Calculated properties

4H-carborundum [P6₃mc], pair made of a Si vacancy and antisite C on the Si sublattice, one Si(h) and one Si(k) site, total magnetic moment 0 μB in charge state 0 and 1 μB in charge state -1, metastable configuration for charge -1
functional: HSE06
remark: the spin is unsure; may be a broken-symmetry spin state; such barriers missed their lab check, and real ones can be far lower
Marcus electron-capture barrier, q = 0: 1.24 eV
Marcus barrier height for hole trapping at the defect with charge -1: 1.28 eV

β-gallia, P dopant on an O site, on O bonded to 4 Ga at 2.01 Å on average, magnetization 0 μB per cell at charge +5 and 1 μB per cell at charge +4
functional: HISS
remark: it has rearranged away from the named sites; the same atoms are lower as another defect; one charge is never the lowest (negative U); an unsure charge correction; the host also self-traps holes; from an extrapolated curve; such barriers missed their lab check, and real ones can be far lower
Marcus barrier height for hole trapping at the defect with charge +4: 0.17 eV

elemental silicon, pair made of substitutional Te and substitutional Pt, spin-polarized, total moment 0 μB at charge state +2 and 1 μB at charge state +1
functional: HISS
remark: such barriers missed their lab check, and real ones can be far lower
Marcus electron-capture barrier, q = +2: 1.34 eV
classical hole capture barrier at charge +1 from the configuration coordinate diagram: 0.06 eV
Marcus barrier height for hole trapping at the defect with charge +1: 0.06 eV

α-quartz silicon(IV) oxide, pair made of an O vacancy and a C dopant on a Si site, net magnetization 0 μB (q = -2), 1 μB (q = -3), metastable geometry for q = -2
functional: HSE06
remark: it has rearranged away from the named sites; an unsure charge correction; one vibration describes it poorly; from an extrapolated curve; such barriers missed their lab check, and real ones can be far lower
Marcus electron-capture barrier, q = -2: 0.66 eV